initial intermediate in aqueous-phase Si–Ge bond breaking by HF in the Si(GeH3)F2–GeH3 cluster model of SiGe, 3 further explicit waters, etchant at 1 mol/L, associative path; at this point: adduct by B3LYP-D4/C-PCM → internuclear distance of the scissile Si–Ge bond to the leaving group 2.400 Å
reaction Ti(N(CH3)2)Cl* → TiCl* + N(CH3)2* on Si-terminated C49-TiSi2(021) (axes a < c < b) by harmonic transition-state theory on r2SCAN+rVV10//rev-vdW-DF2 (remark: the same calculation in rev-vdW-DF2 missed its lab check on barriers) → log10 k_f(200 °C) in s⁻¹ 10.0, log10 k_f(300 °C) in s⁻¹ 10.5, log10 k_f(400 °C) in s⁻¹ 10.9, log10 k_b (s⁻¹ per site, unit coverages) at 300 °C 8.9
Cu monomer on a monolayer of Pd strained pseudomorphically to Ru(0001) by transition-state theory on r2SCAN+rVV10 (remark: not checked against measurements; the added element's arrangement is assumed; only a scale, as the barrier is under 3 kT) → adatom hop rate per path along the easy diffusion direction at 250 °C 2.2e+11 s⁻¹, adatom hop rate per path along the easy diffusion direction at 400 °C 3.6e+11 s⁻¹
the gas-phase ion-pair formation e⁻ + HfCl4(OMe2) → HfCl4⁻ + Me2O⁺ + e⁻ by PBE0-D3(BJ)//ωB97X-D3(BJ) (remark: not checked against measurements) → thermodynamic energy threshold E_thr at 0 K 9.15 eV
H2O impurity (one molecule, intact or as two OH) in amorphous 2:1:3 In-Ga-Zn oxide, at a site beside a void where it rests at charge 0 as two hydroxyls, with O bonded to Zn at 1.97 Å, Zn at 2.08 Å, In at 2.26 Å, and O bonded to Ga at 1.84 Å, Zn at 2.04 Å, Fermi level at the conduction band minimum, against water vapour by HSE (remark: a learned potential made the glass; not checked against measurements, and a related check on crystals missed; without dispersion; one site in one model) → formation energy in charge state 0 -0.76 eV
isolated neutral O–Cr diatomic system, pair energy minus the sum of the isolated-atom energies, lowest state found by scalar-relativistic r2SCAN (remark: not checked against measurements) → E_int at R = 0.9 Å 35.10 eV, E_int at R = 1 Å 18.79 eV, E_int at R = 1.1 Å 8.768 eV, E_int at R = 1.2 Å 2.488 eV, E_int at R = 1.3 Å -1.390 eV, E_int at R = 1.4 Å -3.508 eV
amorphous InGaZnO4 of low density (4.75 g/cm³), O atom (bonded to 2 In and 1 Zn; 2.93 Å from the defect) at interstitial H (charge +1; as a hydroxyl; nearest metals In at 2.5 Å, In at 2.5 Å, Zn at 2.6 Å, In at 2.7 Å and In at 2.7 Å) by LAK on r2SCAN geometries (remark: such values missed their lab check; a learned potential made the glass) → ¹⁷O QCC (C_Q) 4.24 MHz
the gas-phase dissociative ionization e⁻ + MoCp(OMe) → MoCp⁺ + OCH3 + 2 e⁻ by B2GP-PLYP-D3(BJ)//ωB97X-D3(BJ) (remark: not checked against measurements) → thermodynamic energy threshold E_thr at 0 K 10.76 eV